DFT results

Crystal & Space group & System & Functional & Remark & Result \\
\hline
AgCuAl2S4 & I-42m & +0.5% biaxial strain in the (001) plane & PBEsol & - & direction-averaged hole mass m$_h$ (harmonic mean) 0.538 m_e; total energy per atom referenced to zero strain 0.244 meV per atom; average in-plane normal stress (+ tensile, − compressive) 0.413 GPa \\
Nb$_4$Pd$_3$PtSi$_8$ & I-42m & - & r2SCAN & - & theoretical bandgap 0.00 eV \\
CaSiSe$_3$ & Pm-3m & - & MACE-MPA-0 (machine-learned potential) & - & shear modulus (VRH average) 11.59 GPa; VRH Young's modulus 32.09 GPa; elastic tensor component C$_{11}$ 83.16 GPa; elastic tensor component C$_{12}$ 28.12 GPa; elastic tensor component C$_{44}$ 5.91 GPa; Hill-averaged Poisson ratio 0.385 \\
Cu2CaGeSe4 & I-42m & - & SOGGA & - & mean atomic volume 23.1 A^3/atom \\
CaYFe2O5 & P4/mmm & - & r2SCAN & - & enthalpy of formation -2.45 eV atom⁻¹ \\
LaFe$_4$Al$_8$ & I4/mmm & FM state & OFR2 & - & DOS within ~0.4 eV of E$_F$ 0.554 states/eV per atom; spin polarization near the Fermi level -38.40 %; largest single-site spin moment (m$_{max}$) 1.694 Bohr magnetons \\
BaAu$_2$AlSn & P4/nmm & - & TM & - & DOS within ~0.2 eV of E$_F$ 0.570 states/eV per atom \\
MgTaAg$_6$ & P4/mmm & - & SevenNet-0 (machine-learned potential) & without LO-TO splitting & highest phonon wavenumber at q = 0 (without LO–TO splitting) 210 cm-1 \\